* a-SiO2 (4.1 OH/nm²), reaction O-H* + MoOF4 → O-MoOF3* + HF at a full inhibitor layer of (dimethylamino)trimethylsilane (bound by SiMe3(NMe2) + H* → SiC3H9* + C2H7N; 2.8 per nm²), surface cell area 1.45 nm²: r²SCAN+rVV10 (remark: not checked against measurements; an unconfirmed saddle; one patch of a glass that a learned potential made; the slab has a lower form) transition-state energy (relative to the separated reactants) 0.86 eV, activation barrier (from the adsorbed state) 1.37 eV, shift of the transition-state energy by the inhibitor (inhibited less uninhibited surface, each at its best site) 1.45 eV